Computed values

According to HSE06 (partly with r2SCAN force constants) + T-matrix and Boltzmann transport, the Asᵢ defect in 4H-SiC (4H polytype, neutral, 1 unpaired electron, direction-averaged) (remark: the same calculation in r2SCAN missed its lab check; leaves out scattering by the defect's spin or reorientation; from a small supercell, whose images affect the defect strongly) has a lattice thermal conductivity at room temperature for a defect concentration of 1 × 10¹⁷ cm⁻³ of 466 W m⁻¹ K⁻¹, a lattice thermal conductivity at room temperature for a defect concentration of 1 × 10¹⁸ cm⁻³ of 431 W m⁻¹ K⁻¹, a lattice thermal conductivity (LTC) with 1 × 10^19 defects/cm^3 at room temperature of 305 W m⁻¹ K⁻¹ and a lattice heat conductivity for 1 × 10²⁰ defects per cubic centimetre at room temperature of 145 W m⁻¹ K⁻¹.